Simulation summary

| formula | symmetry | system | theory | remark | result | lab value |
|---|---|---|---|---|---|---|
| ZrMoSe4 | - | Bi_Se (next to 2 Mo and 1 Zr) in a sheet, 1 of 24 replaced | MS-B86bl | doubtful: a missing or small moment may come from starting with too little spin, or none | work function 5.50 eV | - |
| K4AuCuAs2 | C2/m | Hg_Au, 1 of 4 replaced | DFT-PBEsol | doubtful | net spin magnetisation per cell 0.500 Bohr magnetons; largest single-site spin moment (m_max) 0.039 Bohr magnetons | - |
| ScZr2Ni2 | P4/mbm | (101) surface, 10.4 Å film | DFT-r2SCAN | - | calculated bandgap 0.00 eV | - |
| BaRuRhP2(100) surface | I-4m2 | t_film = 5.9 Å | DFT-PBEsol | - | electronic density of states near the Fermi level (within about 0.2 eV) 0.738 states/eV per atom | - |
| LuCuAl(10-10) surface | P-62m | t_film = 6.0 Å | DFT-HSE06 | - | calculated bandgap 0.00 eV | - |
| AuCoO2(11-20) surface | R-3m | t_film = 10.0 Å | DFT-r2SCAN | - | calculated bandgap 0.00 eV | - |
| Fe3SnGe | R-3m | - | PET-OMat-S (machine-learned potential) | - | formation energy per atom -0.06 eV/atom | - |
| Ba2MgH6(111) surface | Fm-3m | t_film = 13.8 Å | DFT-r2SCAN | - | conduction band minimum below the vacuum level 0.76 eV | - |
| Zn4CuAg3 | R-3m | - | SevenNet-0 (machine-learned potential) | - | average volume per atom 15.7 A^3/atom | - |
| Ag2O3 | Fdd2 | Bi substituting for Ag, 1 in 12 | DFT-r2SCAN | - | lattice constant a 10.78 angstrom; lattice parameter b 13.19 angstrom; unit cell dimension c 3.593 angstrom; mean dopant-site bond length (CN = 4) 2.221 angstrom; volume change per atom 1.671 % | - |
| Mg2CdHgTe4 | I-4 | - | DFT-PBEsol | - | lattice constant a 6.496 angstrom; unit cell dimension c 12.84 angstrom | - |
| ZrS (zirconium monosulfide) | P4/nmm | - | DFT-PBEsol | - | electronic density of states near the Fermi level (within about 0.4 eV) 0.592 states/eV per atom | - |
| Ba3Si6N2O12 | P-3 | As_N, 1 of 4 replaced | DFT-r2SCAN | - | calculated largest gap near EF 4.130 eV; calculated ε(lowest unoccupied) − ε(highest occupied) 4.130 eV | undoped Ba3Si6N2O12 (P-3): optical gap 5.25 eV (powder, Tauc plot with exponent 1/2, diffuse reflectance) |
| Mg10Zn3Ga3 | P-62m | Sn substituting for Mg (next to 3 Ga, 2 Mg and 3 Zn), 1 in 20 | DFT-HSE06 | doubtful | electronic density of states near the Fermi level (within about 0.4 eV) 0.305 states/eV per atom | - |
| BaMgAg(100) surface | I4/mmm | t_film = 11.8 Å | PET-OMAD-S (machine-learned potential) | - | γ_surf 0.51 J/m^2 | - |
| RhPt2Zn4 | I4/mmm | neutral N_i, 28-atom supercell, elemental reference states | PET-OMat-S (machine-learned potential) | doubtful: it relaxed to a cell whose proportions differ from the given one's by over 8% | defect formation energy 2.30 eV | - |